First-principles data

Calculations on TiNbCN (space group I-4m2) with PBEsol yield a density of states within about 0.4 eV of the Fermi energy of 0.337 states/eV per atom.

With HSE06, we obtain for Sc2Ge2Te5 (space group P-3m1) a theoretical maximum gap around the Fermi energy of 1.030 eV and a theoretical energy separation between the highest filled and lowest empty states of 1.030 eV.

With PW91, we obtain for hcp elemental cadmium a theoretical electronic band gap of 0.00 eV. When it is measured, the band gap is 0 eV (a metal, no gap).

With optB88-vdW, we obtain for the (010) surface of Bi3SbSeTe5 (space group Cm) (8.6 Å film) a CBM depth below vacuum of 4.26 eV.

With WC, we obtain for a sheet of HfTiS2Se2 (space group Pm) (2 layers) a theoretical electronic band gap of 0.00 eV.

With HSE06, we obtain for dicesium oxide (Cs2O) (space group R-3m) a theoretical electronic band gap of 1.39 eV. As measured, it has a band gap of 2.0 eV (approximate).

Calculations on the (100) face of NbMo (space group Cmmm) (t_film = 8.1 Å) with PET-MAD-S 1.6 (machine-learned potential) yield a surface formation energy of 2.93 J m-2.

With PBE, we obtain for the (010) surface of Hf3O8 (space group Cmmm) (5.6 Å film) an average nearest-neighbor distance of 2.031 Å, a film thickness (nucleus to nucleus) of 5.021 Å and a shortest interatomic distance of 1.988 Å.

With PBE, we obtain for a substitutional Si impurity at the P site (next to 1 Al and 3 In) in ordered In0.5Al0.5P0.5As0.5 (space group R3m) (substituted fraction x = 1/8) (remark: doubtful) a net μ_spin per cell of 0.404 Bohr magnetons and a largest local spin magnetic moment μ_spin of 0.041 Bohr magnetons.

With r2SCAN+rVV10, we obtain for ZrPI (space group P3m1) an elastic stiffness c33 of 37.70 GPa, an elastic stiffness c44 of 10.40 GPa and a Hill-averaged Poisson ratio of 0.224.

With LDA, we obtain for the (11-20) face of ordered Ta0.5Nb0.5C (space group R-3m) (t_film = 9.4 Å) an average nearest-neighbor distance of 2.138 Å, a film thickness (nucleus to nucleus) of 7.806 Å and a shortest interatomic distance of 2.059 Å.

With LDA, we obtain for the (11-20) surface of MnBi (space group P63/mmc) (6.3 Å film) a net spin moment of 1.74 μB/atom.